Within GGA-PBEsol, the Ti2SiGe (0 1 0) surface in P-6m2 (film 3.5 angstroms in thickness) is found to have a work function of 4.47 eV.
the TiSe (1 0 0) surface in Pnma (film 6.4 angstroms in thickness) was studied in GGA-PBEsol, where its work function equals 4.70 eV.
Within GGA-PBE, the (010) surface of Cs4NF in C2/m (4.5 Å film) (remark: doubtful) is found to have a work function of 1.81 eV.
The (10-10) surface of Ta2ZrN3 in P-62m (13.7 Å film) was studied in r²SCAN, where its work function equals 4.79 eV.
Within r²SCAN, the MoO2 (0 0 1) surface in Fd-3m (film 6.1 angstroms in thickness) is found to have a work function of 5.09 eV. Measurements on MoO2 (P21/c) find a work function of 5.9 eV (photoemission spectroscopy).
the L10 MnGa (1 1 0) surface (film 3.8 angstroms in thickness) was studied in r²SCAN, where its work function equals 4.36 eV.
Within GGA-PBE, the PtSb2 (11-20) surface in P-3m1 (film 3.9 angstroms in thickness) is found to have a work function of 4.50 eV.
the Ni3Fe (1 0 0) surface in Pmmn (film 6.0 angstroms in thickness) was studied in GGA-PBEsol, where its work function equals 5.15 eV.